Calculated properties

HSE06 gives Ca₂TiMn₂O₈ (C2/m, #12) (remark: doubtful: it includes the strain energy of another functional's geometry) an enthalpy of mixing ΔH_mix from the C2/m end members Ca₂Mn₃O₈ and Ca₂Ti₃O₈ of 19.96 meV per atom.